formula  case  functional  remark  result
the (332)[1-10] symmetric tilt grain boundary in C11b WSi2  -  r²SCAN  not checked against measurements  grain boundary energy 1.942 J/m²; excess volume per area 0.28 Å
a-In–Ga–Zn–O with cation ratio In:Ga:Zn = 1:2:1  In atom (with a share of the trapped electrons; neighbours O at 2.12, 2.14, 2.22, 2.31 and 2.52 Å; nearest metal Ga at 2.60 Å; 4.31 Å from the defect) at interstitial H (charge -1; as a hydroxyl; nearest metals Ga at 2.4 Å, In at 2.5 Å, Ga at 2.8 Å, Ga at 2.9 Å and In at 3.0 Å)  HSE06 ΔSCF on r2SCAN geometries  not checked against measurements; a learned potential made the glass; it may ionize in a larger cell; metals trap two of the electrons, and in HSE06 such forms are almost never as stable as charge +1; includes a lasting rearrangement of the glass; without the cell's charged background, about 0.2 eV higher per unit of positive charge  core-level In 3d binding-energy shift (relative to its element's mean in the defect-free film) -1.03 eV
amorphous In-Ga-Zn oxide (In:Ga:Zn = 1:3:6)  Ga atom (bonded to 4 O; 3.88 Å from the defect) at an O vacancy holding one H (charge +1; as H on metal; the missing O was bonded to 1 In and 2 Zn; nearest metals Zn at 1.9 Å, In at 2.1 Å, Zn at 2.4 Å, Zn at 3.0 Å and Zn at 3.0 Å)  HSE06 on r2SCAN geometries  such values missed their lab check; a learned potential made the glass  quadrupole coupling C_Q of ⁷¹Ga 27.0 MHz
third transition state in the aqueous cleavage of the Si-O bond of SiF2-O in the ring SiF2O(SiH2O)4 (a cluster model of SiO2) by HF with H3O⁺  3 further explicit waters, etchant at 1 mol/L, its parts already together, associative path; at this point: Si-O breaks  B3LYP-D4/C-PCM  -  Si-O distance (bond to the leaving group) 2.190 Å; magnitude of the imaginary frequency 160 cm-1